Computed values

At the rigid-ion Morse (force field) level, titanium orthosilicate (TiSiO4) in Cmmm, orthorhombic (-2.25% biaxial strain in the (010) plane) shows a frequency of the lowest Γ-point optical mode (negative values denote imaginary frequencies) of 141.8 cm-1. According to MACE-MPA-0 (machine-learned potential), BaHfO2 in R3m, rhombohedral has a frequency of the lowest Γ-point optical mode (negative values denote imaginary frequencies) of -27.54 cm-1. According to PBEsol, WMoO6 in P4mm (at 3 GPa) has a frequency of the lowest Γ-point optical mode (negative values denote imaginary frequencies) of -357.7 cm-1. At the MACE-MPA-0 (machine-learned potential) level, ordered Al0.2Ga0.8As in R3m, rhombohedral shows a frequency of the lowest Γ-point optical mode (negative values denote imaginary frequencies) of 41.72 cm-1. At the LDA level, TiIr2Al in P4/mmm, tetragonal shows a frequency of the lowest Γ-point optical mode (negative values denote imaginary frequencies) of 96.76 cm-1. According to PBEsol, Zn2HgS2Se in P3m1, trigonal has a frequency of the lowest Γ-point optical mode (negative values denote imaginary frequencies) of 15.55 cm-1. At the PBEsol level, LiPbSi in P63/mmc shows a frequency of the lowest Γ-point optical mode (negative values denote imaginary frequencies) of 39.74 cm-1. According to AM05, 2H-CuGaO2 in P63/mmc (+1.6% biaxial strain in the (0001) plane) has a frequency of the lowest Γ-point optical mode (negative values denote imaginary frequencies) of 41.62 cm-1. According to PET-OMAD-S (machine-learned potential), Ge2TiSiN4 in I-4 has a frequency of the lowest Γ-point optical mode (negative values denote imaginary frequencies) of -247.0 cm-1. At the PET-OMat-S (machine-learned potential) level, TiMoCoAl in Pmmm, orthorhombic (-3% biaxial strain in the (010) plane) shows a frequency of the lowest Γ-point optical mode (negative values denote imaginary frequencies) of 108.2 cm-1. At the PBE level, CuAu-I ordered InGaAs2 in P-4m2 (+3% uniaxial strain along [110], other dimensions held) shows a frequency of the lowest Γ-point optical mode (negative values denote imaginary frequencies) of 61.13 cm-1. According to PBE, ordered Sn0.125Ge0.875 in Pmm2, orthorhombic has a frequency of the lowest Γ-point optical mode (negative values denote imaginary frequencies) of 56.15 cm-1. At the PBEsol level, ordered Hf0.5Zr0.5O2 in P-4m2, tetragonal (at 16 GPa) shows a frequency of the lowest Γ-point optical mode (negative values denote imaginary frequencies) of 140.2 cm-1. At the PBE level, K5ClBr4 in I4/mmm shows a frequency of the lowest Γ-point optical mode (negative values denote imaginary frequencies) of 25.42 cm-1. According to PBE, sodium indate (NaInO2) in R-3m, rhombohedral (+2.4% biaxial strain in the (0001) plane) (remark: doubtful) has a frequency of the lowest Γ-point optical mode (negative values denote imaginary frequencies) of 131.9 cm-1. According to r²SCAN, SnWO5 in Pmc2_1, orthorhombic has a frequency of the lowest Γ-point optical mode (negative values denote imaginary frequencies) of 38.48 cm-1, an average electronic part of the relative permittivity of 3.582 and a mean long-wavelength refractive index of 1.893.